Q: What does LAK give for the neutral Ge vacancy (3-fold site) in a sheet of Ge₂O₃ (30 atoms per supercell)?
A: The ionization potential is 6.5 eV.

Task: estimate the hybrid DFT (HSE06) result for a (110) film of CdZnS2 (about 10 Å thick ({21-30} on the underlying hexagonal axes)).
Answer: ionization potential 6.6 eV